Simulation summary

Q: What does transition-state theory on RPBE-D3(0) on r2SCAN+rVV10 geometries give for one H atom on free-standing monolayer h-BN with a four-atom hole (one B and its three neighbours) (remark: not checked against measurements; bonds of the sheet break open; only between two bound sites, not for getting free; leaving the opening costs more; rough, by a factor of ten or more; no tunnelling)?
A: The log10 of the rate constant in s⁻¹ for crossing the barrier through the sheet from the landing site at 25 °C is 9.9 and the log10 of the rate constant in s⁻¹ for crossing the barrier through the sheet from the landing site at 400 °C is 11.7.

Task: estimate the rev-vdW-DF2 result for the dissociation of adsorbed N2H4 into adsorbed NH2NH and H on Cl-precovered Ru(0001) (5.9 Cl atoms per nm²) (1.02 nm² surface supercell) (remark: not checked against measurements).
Answer: ΔE_rxn (species adsorbed separately) -0.02 eV

Q: What does HSE06-D3(BJ)//r2SCAN+rVV10 give for the etch step (*Si)(*SiH)2Si• + COF2(g) → (*Si)(*SiH)2SiF + COF(g) (the dangling bond taking F from COF2) on Si(110), with one H on each top Si atom (1.25 nm² cell) (remark: not checked against measurements)?
A: The E_ads of the reactant (negative if bound) is -0.19 eV, the overall reaction energy (isolated reactants to isolated products) is -0.34 eV, the ΔE_rxn from isolated reactants to adsorbed products (before desorption) is -0.49 eV and the E_des of the gaseous product is 0.15 eV.

Q: What does DD-r2SCAN give for W replacing Al in α-Al2O3 (total magnetic moment 1 μB for q = +2 and 2 μB for q = +1) (remark: a lower state was found; from an extrapolated curve; such barriers missed their lab check, and real ones can be far lower)?
A: The classical barrier to hole trapping by the defect in charge state +1, from configuration-coordinate curves is 1.67 eV.

Q: What does r2SCAN+rVV10 give for Sn-doped m-ZrO2 (P21/c), 6.25 cat% Sn (epitaxially strained to the (001) plane of the polar phase at +2% biaxial strain, in its own lowest-energy orientation, single Zr30Sn2O64 SQS)?
A: The mean Z* of Sn is 4.57 e, the mean Z* of Zr is 5.29 e and the mean Z* of O is -2.62 e.

Task: estimate the r2SCAN result for interstitial Rh in amorphous Al3O3N (q = +1, mean over supercells) (remark: a learned potential made the glass).
Answer: Bader charge of Rh at the transition state of migration 0.15 e, net spin moment at the migration saddle point 0.0 Bohr magnetons, nearest-neighbour distance of Rh at the migration saddle point 2.04 Å and E_strain of the glass (transition state of migration) 2.78 eV

Task: estimate the r2SCAN+rVV10 result for OH adsorbed on hydroxylated MgO(111), with 13.1 bridging OH per nm² (adsorbed without dissociation, 1.09/nm²) (remark: the gap nearly closes, so it's sensitive to the cell and method).
Answer: adsorbate charge state from Bader charge analysis (net charge, electron gain negative) -0.57 e, adsorbate-induced shift of the vacuum level 1.34 eV and absolute value of the Hirshfeld magnetic moment on the adsorbate 0.31 Bohr magnetons

Task: estimate the r2SCAN with semicore states result for an O atom (bonded to 2 In and 1 Ga at 1.83 to 2.11 Å) in amorphous In-Ga-Zn oxide (In:Ga:Zn = 2:1:1) (defect-free, quenched sample 8) (remark: such values missed their lab check; a learned potential made the glass).
Answer: oxygen-17 quadrupolar coupling C_Q 4.88 MHz

Task: estimate the LAK on r2SCAN geometries result for a hydroxyl's H at interstitial H (charge -1; with two electrons trapped on metals) in amorphous InGaZnO4 of low density (5.24 g/cm³) (remark: such values missed their lab check, which had only other elements; a learned potential made the glass; some sites may ionize in a larger cell; some sites aren't minima in HSE06; most sites include a lasting rearrangement of the glass; most sites are probably less stable than at charge +1).
Answer: mean abs(C_Q) for ²H over the 7 sites whose O is coordinated to 1 In + 1 Zn 0.290 MHz and mean abs(C_Q) for ²H over the 4 sites whose O is coordinated to 1 In + 2 Zn 0.275 MHz

Task: estimate the HSE06 result for O at an interstitial site paired with a substitutional S impurity in diamond-cubic Ge (at the measured lattice, charge +1, spin 1/2, about C1 symmetry, nucleus: Ge with 4 Ge at 2.44 to 2.45 Å, 6.08 Å from the atom with the most spin) (remark: the isotropic part lacks core polarization).
Answer: ⁷³Ge isotropic HF parameter a -17.7 MHz and b(⁷³Ge) (hyperfine tensor with A∥ = a + 2b) -1.06 MHz

Task: estimate the r2SCAN result for an O atom (bonded to 2 In and 1 Ga; 2.98 Å from the defect) at an O vacancy holding one H (charge +1; as H on metal; the missing O was bonded to 1 In and 2 Ga; nearest metals Ga at 1.9 Å, Ga at 1.9 Å, In at 2.4 Å, In at 3.4 Å and Ga at 3.5 Å) in amorphous In-Ga mixed oxide with a molar In-to-Ga ratio of 1:1 (remark: not checked against measurements; a learned potential made the glass; without the cell's charged background, about 0.2 eV higher per unit of positive charge; with the core hole its sign may differ).
Answer: O 1s XPS binding energy shift (initial-state approximation) referenced to the mean of all O sites in the defect-free film 0.36 eV and initial-state chemical shift of the O 1s XPS binding energy from the same atom's defect-free value 0.27 eV

Task: estimate the PBEsol result for C diffusion along the Σ19 (116)[1-10] symmetric tilt grain boundary in bcc Mo (remark: the same calculation in r2SCAN missed its lab check).
Answer: energy barrier for interstitial carbon migration parallel to [1-10] 1.12 eV and energy barrier for interstitial carbon migration parallel to [33-1] 3.48 eV